DFT results

Task: estimate the DFT-PBEsol result for HfTiMoAu [P4mm].
Answer: compression modulus 168 GPa